Crystal	Space group	Functional	Remark	B/G ratio	Longitudinal speed of sound [km/s]	S-wave velocity VS [km/s]	Mean sound speed [km/s]	Debye temp. [K]	Minimum lattice contribution to the thermal conductivity [W m⁻¹ K⁻¹]
La4NiPd3	Pmm2	DFT-r2SCAN	metallic, and in good metals electrons carry most of the heat	3.93	3.42	1.49	1.68	171	0.42
IrAlSi	Pmn2_1	DFT-r2SCAN	metallic, and in good metals electrons carry most of the heat	2.24	5.80	3.07	3.43	421	1.1
Sc3TaRu4	I4/mmm	DFT-r2SCAN	metallic, and in good metals electrons carry most of the heat	2.09	5.67	3.07	3.42	404	1.0
YScCu3	Cmcm	DFT-r2SCAN	metallic, and in good metals electrons carry most of the heat	4.12	4.41	1.89	2.13	243	0.66
Ba5SrS6	C2/m	r2SCAN+rVV10	-	1.72	4.48	2.56	2.84	267	0.53
KTl	Cmce	DFT-r2SCAN	-	2.78	1.85	0.92	1.03	89	0.18
Ca2AgScSe4	P2/m	DFT-r2SCAN	-	1.99	4.62	2.53	2.82	292	0.65
manganese dihydrogen diphosphate	C2/c	r2SCAN+U	-	1.85	6.04	3.38	3.77	507	1.5
SrGaAlS4	P4/nbm	DFT-r2SCAN	-	1.58	4.79	2.80	3.11	322	0.70
MoIrPt	Imm2	DFT-r2SCAN	metallic, and in good metals electrons carry most of the heat	1.87	5.46	3.05	3.40	411	1.1
Sr4AlSi3	Pmm2	DFT-r2SCAN	metallic, and in good metals electrons carry most of the heat	1.33	5.07	3.11	3.43	332	0.66
Mg2ScCr3Se8	R-3m	DFT-r2SCAN	-	2.58	4.74	2.40	2.69	282	0.66